Simulation summary

Formula  System  Functional  Remark  Result
clean copper (111) surface  reaction C4H7O2* + H2O → nPrCOOH + OH* at a full inhibitor layer of butanoic acid (bound by nPrCOOH → C4H7O2* + ½ H2; 6.1 per nm²), 1.48 nm² periodic slab, gas held at 10 Pa  transition-state theory on rev-vdW-DF2//r2SCAN+rVV10  r2SCAN+rVV10 missed its lab check on layers' densities and losses; a higher saddle may lie on the way; a lower path may exist; includes a rearrangement of the surface; may be too slow, as its settled product isn't used  log10 of the net rate per site in s⁻¹, ignoring competing reactions (150 °C) -4.6; log10 of the net rate per site in s⁻¹, ignoring competing reactions (250 °C) -3.5; log10 of the net rate per site in s⁻¹, ignoring competing reactions (350 °C) -2.8; log10 of the net rate per site in s⁻¹, ignoring competing reactions (450 °C) -2.3
amorphous HfO2 surface bearing 6.7 OH groups per nm²  reaction Hf(NO3)4 → Hf(NO3)3* + NO3* at a full inhibitor layer of aniline (bound by aniline + OH* → C6H6N* + H2O; 4.2 per nm²), less one molecule per cell,, 1.19 nm² periodic slab, gas held at 10 Pa  transition-state theory on rev-vdW-DF2//r2SCAN+rVV10  not checked against measurements; from a constrained structure, not a true saddle; one patch of a glass that a learned potential made; the product can fall back, so it assumes a further step that takes 1 s; with estimated vibrations  log10 of the net rate per site in s⁻¹, ignoring competing reactions (150 °C) -15.6; log10 of the net rate per site in s⁻¹, ignoring competing reactions (250 °C) -15.7; log10 of the net rate per site in s⁻¹, ignoring competing reactions (350 °C) -15.7
clean (100) surface of TiN  reaction [C6H6N]* + WCl5 → Cl* + [C6H6N]WCl4 at a full inhibitor layer of aniline (bound by aniline → C6H6N* + ½ H2; 4.5 per nm²), 1.78 nm² periodic slab, gas held at 10 Pa  transition-state theory on r2SCAN+rVV10  not checked against measurements; from a constrained structure, not a true saddle; in the adsorbed product the ligand only bridges to the surface; its electronic state is in doubt; the adsorbed precursor is ionized, so this holds only at about one per cell; the separated products may be too high; the top may be a constrained point on the way into the layer; with estimated vibrations  log10 of the net rate per site in s⁻¹, ignoring competing reactions (250 °C) -11.7; log10 of the net rate per site in s⁻¹, ignoring competing reactions (400 °C) -9.6; log10 of the net rate per site in s⁻¹, ignoring competing reactions (550 °C) -8.2
clean tungsten (110) surface  reaction Hf(NMe2)4 → Hf(NMe2)3* + NMe2* (Hf(NMe2)4 = tetrakis(dimethylamido)hafnium) at a full inhibitor layer of phenylphosphonic acid (bound by PhPO3H2 → PC6H6O3* + ½ H2; 2.0 per nm²), 1.48 nm² periodic slab, gas held at 10 Pa  transition-state theory on r2SCAN+rVV10  not checked against measurements; from a constrained structure, not a true saddle; other bonds change too; with estimated vibrations  log10 of the net rate per site in s⁻¹, ignoring competing reactions (150 °C) -20.9; log10 of the net rate per site in s⁻¹, ignoring competing reactions (250 °C) -18.2; log10 of the net rate per site in s⁻¹, ignoring competing reactions (350 °C) -16.4